First-principles data

At the HSE06+D3(BJ) level, Ga2O3 (Pnma) (+0.75% uniaxial strain along [100]) shows a calculated bandgap energy of 3.29 eV. As measured, unstrained Ga2O3 (C2/m) has a band gap of 4.9 eV (bulk). According to r2SCAN meta-GGA, Y4Ti3O12 (R-3, #148) has a V/N of 11.3 A^3/atom.